a monoclinic Ge2Si4TaW2(010) slab [Cm] (4.6 Å thick layer) was studied in DFT (PBEsol), where its work function φ equals 4.6 eV.
orthorhombic O5Ta2 [Pmmn] was studied in DFT (PBEsol), where its formation enthalpy equals -2.9 eV/atom. In the lab, O5Ta2 (phase not stated) shows a formation enthalpy of -2031.8 kJ/mol.
Within PBE+D3(BJ), a neutral S vacancy (next to 3 Ta) in TaWS4 [P-6m2] (24-atom cell) is found to have an average displacement of first-nearest-neighbor atoms away from the defect site of 0.142 Å and a largest displacement magnitude among host-lattice atoms of 0.300 Å.
A neutral Ga interstitial in Ga3Al2P5 [Cm] (30-atom cell, from the pure elements) was studied in PBEsol+D3(BJ) (remark: doubtful: it includes the strain energy of another functional's geometry), where its energy of formation equals 2.9 eV.